Simulation summary

Fe2 Te3 [P-31c] | PET-OMat-S (machine-learned potential) | volume per atom 20.6 A^3/atom